With ωB97M-V/SMD//B3LYP-D4, we obtain for the first activated complex in the wet oxidation of the Si-Ge bond of SiGe cluster Si(GeH$_3$)$_2$(OH)-GeH$_3$ by H$_2$SO$_5$ in aqueous solution (3 further explicit waters, etchant at 1 mol/L, its parts already together, multistep oxidation; at this point: Si-O forms and 2 H transfers) a WBI of the Si–Ge bond to the leaving group of 0.97, an IAO partial charge of the central Si of 0.52 e, an IAO charge on the leaving Ge of 0.25 e and a bond order (Wiberg) of the nascent Si–O bond of 0.40.
Calculations on the intermediate in the aqueous oxidation of the Si-Ge bond of Si(GeH3)(SiH3)(OH)-GeH3 (a cluster model of SiGe) by peracetic acid (3 further explicit waters, etchant at 1 mol/L, multistep oxidation; at this point: adduct) with ωB97M-V/SMD//B3LYP-D4 yield a WBI of the Si–Ge bond to the leaving group of 0.87, an IAO partial charge of the central Si of 0.80 e and an IAO charge on the leaving Ge of 0.16 e.
Calculations on the second transition state in the aqueous oxidation of the Si-Ge bond of Si(OH)3-Ge(GeH3)3 (a cluster model of SiGe) by peracetic acid (3 further explicit waters, etchant at 1 mol/L, multistep oxidation; at this point: H transfer) with ωB97M-V/SMD//B3LYP-D4 yield a WBI of the Si–Ge bond to the leaving group of 0.79, an IAO partial charge of the central Si of 1.58 e and an IAO charge on the leaving Ge of -0.22 e.
Calculations on the second intermediate in the aqueous cleavage of the Si-Ge bond of SiH(GeH3)2-GeH3 (a cluster model of SiGe) by F⁻ with NH4⁺ (3 further explicit waters, etchant at 1 mol/L, its parts already together, associative path; at this point: with the bond broken and a new group on the center) with ωB97M-V/SMD//B3LYP-D4 yield a WBI of the Si–Ge bond to the leaving group of 0.08, an IAO partial charge of the central Si of 0.71 e, an IAO charge on the leaving Ge of -0.32 e and a Wiberg bond index of the newly formed Si–F bond of 0.51.